Ca₂SrSb₂ [P3̄m1]
functional: r2SCAN+rVV10
rms displacement along one axis at 0 K (Sr): 0.048 Å
rms displacement along one axis at 0 K (Ca): 0.055 Å
rms displacement along one axis at 0 K (Sb): 0.042 Å

chopinite Mg3(PO4)2 [P21/c], at 300 K
functional: r2SCAN
lattice thermal conductivity (a): 6.5 W/(m K)
lattice thermal conductivity (b): 9.9 W/(m K)
lattice thermal conductivity (c): 7.0 W/(m K)

Zn₂MgF₆ [P3̄1m], hole transport
functional: r2SCAN with spin–orbit coupling
Seebeck coefficient at 900 K (doping 1e+18 per cm³): 888 μV/K
Seebeck coefficient at 900 K (doping 1e+19 per cm³): 690 μV/K
Seebeck coefficient at 900 K (doping 1e+20 per cm³): 492 μV/K
Seebeck coefficient at 900 K (doping 1e+21 per cm³): 297 μV/K

SrPdRhO6 [P312]
functional: r2SCAN and HSE06
elastic constant (C11): 194 GPa
elastic constant (C12): 104 GPa
elastic constant (C13): 67.6 GPa
elastic constant (C33): 106 GPa
elastic constant (C44): 41.5 GPa
elastic constant (C15): -13.3 GPa

HgZnS2 [Pmn21]
functional: r2SCAN with spin–orbit coupling
remark: The undoped crystal's own electrons and holes change the coefficient by 10 μV/K or more up to 10¹⁸ per cm³ at 900 K, and the second set's often at heavier doping and lower temperature too. Those values hang on the gap, and on giving electrons and holes the same relaxation time. r2SCAN usually makes a gap too narrow. HSE06 gives these bands a gap of 1.48 eV
undoped Seebeck coefficient (600 K): -495 μV/K
undoped Seebeck coefficient (900 K): -328 μV/K

U2OsC2 [I4/mmm]
functional: r2SCAN
energy of formation: -0.29 eV per atom

Ba3In2O5F2 [I4/mmm]
functional: r2SCAN
remark: without LO-TO splitting
top optical phonon: 684 cm⁻¹

CoGeF6 [R-3]
functional: r2SCAN+U
net moment: 0.00 μB per atom